We ran DFT (PBEsol) on HfZrAg in I4mm and found that its electronic DOS in a window of about ±0.2 eV centered on the Fermi energy is 0.517 states/eV per atom, its mean magnitude of the group velocity on the Fermi surface is 4.400 10⁵ m/s, its Hill shear modulus is 49.41 GPa, its VRH Young's modulus is 130.2 GPa, its stiffness matrix element C11 is 183.8 GPa and its stiffness matrix element C12 is 65.03 GPa.
We ran vdW-DF3-opt2 on a (11-20)-cut slab of ordered Ba0.5Sr0.5CuSi (about 8 Å thick) and found that its electronic DOS in a window of about ±0.2 eV centered on the Fermi energy is 0.850 states/eV per atom.